DFT results

crystal	space group	method	remark	formation energy [eV per atom]
CsFeI3	C2/m, monoclinic	SevenNet-l3i5 (machine-learned potential)	-	-0.86
ScNi2Ge3	I4/mmm	HSE06	doubtful: it includes the strain energy of another functional's geometry	-0.53
Ga2SbAs	Cmmm, orthorhombic	r²SCAN	-	-0.24
In3Al2PAs4	Imm2, orthorhombic	r²SCAN	-	-0.48
Co2Zr3Ge4	C2/m, monoclinic	PET-OMat-S (machine-learned potential)	-	-0.64
Mn3SnN	Cmcm, orthorhombic	HSE06	doubtful: it relaxed to a cell whose proportions differ from the given one's by over 8%	-0.14
Ni4In6BiSb	Amm2, orthorhombic	LDA	doubtful: it includes the strain energy of another functional's geometry	-0.13
Hf2ZrO	Pnna, orthorhombic	SevenNet-l3i5 (machine-learned potential)	-	-1.34